When few-layer WS2 (N = 3) in the AbA CaC AbA configuration (sites lettered from the bottom, anions in capitals, in an applied vertical field D/ε0, positive upward, atoms held fixed, steps are vacuum above minus below, without the applied field's own drop) is calculated with rev-vdW-DF2 (remark: not checked against measurements), the Δφ (D/ε0 = -2 V/nm) is -3118.3 mV, the Δφ (D/ε0 = -1 V/nm) is -1559.0 mV, the Δφ (D/ε0 = -0.4 V/nm) is -623.7 mV, the Δφ (D/ε0 = 0 V/nm) is 0.0 mV, the Δφ (D/ε0 = 0.4 V/nm) is 623.7 mV and the Δφ (D/ε0 = 1 V/nm) is 1559.0 mV.